Computed values

scandium trialuminide in Pm-3m, randomly distributed In_Al substitutional defects, 5.8 per 100 lattice sites, or 8% of the Al sites
functional: PBEsol
typical nearest-neighbour In–In separation: 3.37 angstrom
typical nearest-neighbor distance from In to Sc: 2.93 angstrom
typical nearest-neighbor distance from In to Al: 2.92 angstrom
typical nearest-neighbour Sc–Sc separation: 4.06 angstrom
typical nearest-neighbor distance from Sc to Al: 2.86 angstrom
typical nearest-neighbour Al–Al separation: 2.85 angstrom